PET-MAD-S 1.6+D3(BJ) (machine-learned potential) gives Ga2CuAgTe3Se (space group P1) (P1 order with 50% unlike pairs) an energy relative to the P1 order with 67% unlike pairs of 42.09 meV/atom.
PBEsol predicts that Hf5Ge3 (space group P63/mcm) (at 16 GPa) has a volume of 16.9 Å³ per atom.